Computed values

## disilver tungstate (Ag2WO4) (Pnnm)
HSE06 results
theoretical band gap: 3.33 eV
expt.: Ag2WO4 (β): optical gap 2.93 eV (powder, UV-vis diffuse reflectance)

## CaZn2F6 (P-31m)
HSE06 results
theoretical band gap: 7.29 eV